Compound & Symmetry & System & Functional & Ionization potential [eV] \\
\hline
Mg$_2$Si(111) surface & Fm$\bar{3}$m & 14.6 Å film & HSE06@PBE & 3.52 \\